Calculated properties

Formula, Space group, System, Theory, Result
ZnInMoF6, P312, at 300 K, r²SCAN+U, intragrain lattice thermal conductivity along a for a grain size of 100 nm 1.1 W/(m K); intragrain lattice thermal conductivity along b for a grain size of 100 nm 1.1 W/(m K); lattice contribution to the thermal conductivity along c within one grain of size 100 nm 0.46 W/(m K)
AuIn3O6, P-1, -, DFT (r2SCAN), atomic volume 12.4 Å3/atom
Ba4FeTi2O10, Cmce, at 300 K, r²SCAN+U, median mean free path of heat-carrying phonons 12 nm; median group velocity of heat-carrying phonons 2.5 km/s; τ_median of heat-conducting phonons 4.8 ps
NaGdO2, I41/amd, at 600 K, DFT (r2SCAN), 50% quantile of the κ_L-weighted phonon frequency distribution for a 100 nm grain size 80 1/cm; 90% quantile of the κ_L-weighted phonon frequency distribution for a 100 nm grain size 316 1/cm